Q: What does GGA-PBEsol give for ordered Hf₀.₇₅Zr₀.₂₅O₂ (space group I-42m)?
A: The electron effective mass is 0.81 electron masses.

Q: What does GGA-PBEsol give for ferroelectric orthorhombic hafnia (uniaxial strain ε = +0.8% along [010])?
A: The electron effective mass is 2.05 electron masses.

Q: What does GGA-PBEsol give for LiCuHgI4 (space group P222)?
A: The electron effective mass is 0.20 electron masses.

Task: estimate the GGA-PBEsol result for ordered Na₀.₅Li₀.₅BF₄ (space group Amm2) (+1% (010) biaxial strain, out-of-plane dimension fixed).
Answer: electron effective mass 0.67 electron masses

Q: What does mBJ give for soda ash (space group C2/m) (uniaxial strain ε = +2% along [001])?
A: The electron effective mass is 3.42 electron masses.

Task: estimate the r²SCAN result for ordered K₁.₅Li₁.₅Bi (space group P-6m2).
Answer: electron effective mass 0.09 electron masses

Q: What does rSCAN give for Li3PS2Se2 (space group Fmm2)?
A: The electron effective mass is 0.64 electron masses.

Task: estimate the DFT-LDA result for Pb2HfSnO6 (space group C2/m).
Answer: electron effective mass 0.31 electron masses